First-principles data

When Rb2Fe6O7 in Pnnm, No. 58 is calculated with PBE+U, the maximum local spin moment is 3.700 μB.

When a 2D sheet of NdLaSe6 is calculated with LDA, the maximum local spin moment is 3.343 μB.

We ran r2SCAN on NaAgCrF6 in P321, No. 150 and found that its maximum local spin moment is 2.720 μB.

We ran PBE+U on RbEuBr3 in Cmcm, No. 63 and found that its maximum local spin moment is 6.740 μB.